Simulation summary

| formula | symmetry | system | theory | remark | result |
|---|---|---|---|---|---|
| Sc6Ga2N(111) surface | Fm-3m | 15.0 Å film | HSEsol | - | D(E) averaged from about 0.2 eV below to about 0.2 eV above EF 0.645 states/eV per atom |
| Na2MnGeO4 | Pc | - | BEEF-vdW | - | maximum local spin moment 4.392 Bohr magnetons |
| BaSrPdAl(11-20) surface | R3m | 4.4 Å film | v2-sregTM | doubtful | D(E) averaged from about 0.2 eV below to about 0.2 eV above EF 0.859 states/eV per atom |
| Y5PtSe4 | I4/mmm | - | PBEsol | - | enthalpy of formation -1.71 eV per atom |
| SnSi3CGe3 | Pm | P-on-Ge substitution (PGe) (site 3 of 6), 1 in 12 | HSE06 | - | D(E) averaged from about 0.4 eV below to about 0.4 eV above EF 0.080 states/eV per atom |
| Ni2B | I4/mcm | Mn-on-Ni substitution (MnNi), 1 in 16 | HSE12 | - | D(E) averaged from about 0.4 eV below to about 0.4 eV above EF 0.139 states/eV per atom; DOS spin polarization near EF 24.10 %; total spin moment per cell 10.17 Bohr magnetons; maximum local spin moment 3.816 Bohr magnetons |
| Mg2VBr6 | C2/m | two-dimensional (2D) nanosheet, 1 layer | r2SCAN | - | magnetization M 0.33 Bohr magnetons per atom |
| BaSr2In3(110) surface | P4/mmm | 8.6 Å film | r2SCAN | - | electron work function 3.14 eV |
| YScAu2Ge2 | P3m1 | Ag substituting for Au (7-fold site), 1 in 8 | rev-vdW-DF2 | doubtful: the average over energy may be far from the value at the Fermi level itself, and can even change the other way | D(E) averaged from about 0.4 eV below to about 0.4 eV above EF 0.392 states/eV per atom |
| SrMg9Y2 | C2/m | Ca substituting for Mg (site 2 of 3), 1 in 27 | optPBE-vdW | - | D(E) averaged from about 0.4 eV below to about 0.4 eV above EF 0.856 states/eV per atom |
| cubic double perovskite Sr2AlTaO6 | - | Pb-on-Ta substitution (PbTa), 1 in 4 | SevenNet-l3i5 (machine-learned potential) | - | ΔE_sub 9.42 eV |
| In5GaP2Sb4 | P1 | Cd-on-In substitution (CdIn) (site 3 of 5), 1 in 10 | HSE06 | - | D(E) averaged from about 0.4 eV below to about 0.4 eV above EF 0.151 states/eV per atom |